First-principles data

Formula; Case; Theory; Remark; Result
amorphous Si2N2O with surface densities of 1.7 NH2, 3.4 OH and 3.4 NH per nm²; "O atom (in O2; bonded to O; accepting an H bond from N) of reacted O3 (split into O2 (on Si) and H2NO (with NH2 from the slab, with no bond to the surface)), surface coverage 0.85 nm⁻²"; r2SCAN ΔSCF on r2SCAN+rVV10 geometries; "its lab check passed, but had no case like this; one small patch, and a learned potential made the glass; the surface is metastable, as it has a lower form; other products may be lower"; initial-state contribution to the O 1s core-level shift relative to the substrate peak 1.33 eV
bare Cu2O(111) surface; "O atom (bonded to C, and to Cu of the surface; accepting an H bond from O) of intact adsorbed acetylacetone (enol), surface coverage 0.81 nm⁻²"; r2SCAN ΔSCF on r2SCAN+rVV10 geometries; "not checked against measurements; another termination may be more stable; the surface is metastable, as it has a lower form; includes a rearrangement of the slab"; initial-state part of the O 1s shift (relative to O bonded to C in gaseous Hacac) 2.12 eV
orthorhombic-phase (100) Hf0.5Zr0.5O2 on top of a-SiO2; "O atom (bonded to 2 Hf at 2.06 to 2.36 Å and 2 Zr at 2.14 to 2.28 Å; 2.4 Å from the defect's centre; 5.4 Å into the orthorhombic Hf0.5Zr0.5O2 from the interface) at an O vacancy (charge +1; spin moment 1 μB; 4.5 Å into the orthorhombic Hf0.5Zr0.5O2 from the interface) in a stack"; PBEsol ΔSCF on HSE06 geometries; "atoms' shifts narrowly missed their lab check; one small model of the interface; the alloy is an ordered stand-in"; "initial-state part of the O 1s CLS referenced to the defect-free o-Hf0.5Zr0.5O2 mean line 0.46 eV; O 1s final-state shift relative to the mean line of the defect-free orthorhombic Hf0.5Zr0.5O2 interior -0.09 eV"
α-cristobalite SiO2(101) slab with single (Q3) silanols at a coverage of 4.9 nm⁻²; "O atom (in C4H10GaO3; bonded to 2 O) of the adsorbed product of the step O-GaEt2* + O3 → O-GaEt(OOOEt)* (earlier: GaEt3 binds at O-H and loses Et as C2H6), surface coverage 0.61 nm⁻²"; r2SCAN ΔSCF on r2SCAN+rVV10 geometries; "not checked against measurements; the product may have lower forms"; initial-state part of the O 1s shift (relative to O bonded to 2 O in gaseous O3) -5.18 eV